According to r2SCAN+rVV10, the reaction O-H* + SiHCl3 → O-SiCl3* + H2 on amorphous SiO2 with 4.1 OH/nm² (lateral cell area: 1.45 nm²) (remark: one patch of a glass that a learned potential made; the slab has a lower form) has a net Bader charge of the reacting Si atom at the TS of 3.04 e.